transition-state theory on HSE06-D3(BJ)//r2SCAN+rVV10 run on amorphous SiO2 film surface with an areal OH density of 4.1/nm², reaction O-[C5H15N2Si]* + MoO2Cl2 → O-MoOCl2(O[C5H15N2Si])* at a full inhibitor layer of tris(dimethylamino)(methyl)silane (bound by SiMe(NMe2)3 + H* → SiC5H15N2* + C2H7N; 1.4 per nm²), less one molecule per cell,, 1.45 nm² supercell, gas pressure 10 Pa (remark: not checked against measurements; one patch of a glass that a learned potential made; the slab has a lower form; with estimated vibrations) finished: log k (base 10, k in s⁻¹) for the surface reaction from the adsorbed state at 400 °C = -5.4
transition-state theory on HSE06-D3(BJ)//r2SCAN+rVV10 run on NH2/NH-terminated amorphous Si3N4 (4.3 NH2/nm², 4.3 NH/nm²), reaction [C5H7O2]* + Mo(NMe2)4 → NMe2* + [C5H7O2]Mo(NMe2)3 (Mo(NMe2)4 = tetrakis(dimethylamido)molybdenum) at a full inhibitor layer of acetylacetone (enol) (bound by Hacac + NH2* → C5H7O2* + NH3; 3.4 per nm²), less one molecule per cell,, 1.16 nm² supercell, gas pressure 10 Pa (remark: not checked against measurements; from a constrained structure, not a true saddle; its edge-sharing tetrahedra may be unusually reactive; one patch of a glass that a learned potential made; the slab has a lower form; with estimated vibrations) finished: log k (base 10, k in s⁻¹) for the surface reaction from the adsorbed state at 250 °C = -28.5